Simulation summary

r²SCAN on r²SCAN+rVV10 geometries run on a-SiO2 functionalized with OH at 4.1 groups/nm², adsorbed product of the step O-H* + (O)2MoCl3* → (O)3MoCl2* + HCl (earlier: MoCl5 binds at O-H and loses Cl as HCl, then the grafted group loses Cl as HCl to another O-H), surface coverage 0.69 nm⁻² (remark: one small patch, and a learned potential made the glass; the surface is metastable, as it has a lower form; the product may have lower forms) finished: shift of the vacuum level by the adsorbate (relative to the adsorbate-free surface) = 0.29 eV
rev-vdW-DF2 run on the reaction AlH(CH3)2* → AlH(CH3)* + CH3* on Al/Ni-terminated NiAl(110) precovered with 3.0 (EtCp) per nm², 1.64 nm² cell (remark: this method missed its lab check on clean surfaces' barriers; the saddle has no imaginary mode on a rigid slab) finished: activation barrier from the adsorbed reactant = 0.52 eV
HSE06 run on O vacancy adjacent to the Si(001)/SiO2 interface in model 3, 4.2 Å deep in the a-SiO2 layer measured from interface 1, bonded to 2 Si (remark: one site in one model; one charge is only metastable; this method missed its lab check; includes rebonding) finished: mass-weighted displacement ΔQ between the charge states (+2/0) = 10.9 amu^½ Å
r²SCAN ΔSCF on HSE06 geometries run on a-HfO2-coated a-InGaZnO4, O atom (bonded to 2 Ga at 1.91 to 2.02 Å and 2 In at 2.17 to 2.48 Å; 4.4 Å from the defect's centre; 4.4 Å into the amorphous InGaZnO4 from the interface) at an O vacancy (charge +2; 0.9 Å into the amorphous InGaZnO4 from the interface) in a stack (remark: atoms' shifts narrowly missed their lab check; one small model of the interface; includes a wider rearrangement of the stack) finished: core-level O 1s binding-energy shift (relative to the same atom without the defect) = 1.09 eV
PBEsol run on Cu (Fm-3m), ordered alloy with Au substituting for 1 of 16 Cu atoms, charge-neutral Cu15Au supercell (Im-3m) under uniaxial tensile stress along [110] (remark: not checked against measurements; earlier instabilities weren't tested) finished: ideal tensile strength (first peak of the true stress) = 5.08 GPa, engineering tensile strain at the peak stress = 7.5 %, change in the ideal tensile strength from the pure host's = -10.5 %
HSE06 run on an O vacancy near the interface of Hf0.5Zr0.5O2/SiO2 on Si(001), 0.2 Å into the Si from interface 4, the lower (001) face of Si against SiO2, at a site bonded to 2 Si (remark: one site in one model; one charge is only metastable; this method missed its lab check) finished: transition level above valence band of Si (0/-1) = 2.63 eV, transition level below conduction band of Si (0/-1) = -1.51 eV, transition level above valence band of amorphous Hf0.5Zr0.5O2 (0/-1) = 5.92 eV, transition level below conduction band of amorphous Hf0.5Zr0.5O2 (0/-1) = -0.61 eV, transition level above valence band of amorphous SiO2 (0/-1) = 6.41 eV, transition level below conduction band of amorphous SiO2 (0/-1) = 1.07 eV
r²SCAN+rVV10 run on lone Pt atom adsorbed on Ag(111) with both in-plane lattice constants expanded by 1.5% (remark: this method missed its lab check on metal adatoms) finished: adsorption energy from the free atom (negative if bound) = -4.078 eV
LAK on r²SCAN geometries run on amorphous In2O3, O atom (bonded to 4 In at 2.16 to 2.26 Å), defect-free, melt-quenched sample 6 (remark: such values missed their lab check; a learned potential made the glass) finished: quadrupole coupling C_Q of ¹⁷O = 0.88 MHz